Calculated properties

[r2SCAN+rVV10] polar orthorhombic (Pca21) Hf0.5Zr0.5O2 with Si on 6.25% of the cation sites, stress-free, one quasi-random Hf15Zr15Si2O64 cell (remark: not checked against measurements): cell length a = 5.294 Å, lattice constant b = 5.023 Å, c-axis lattice parameter = 5.042 Å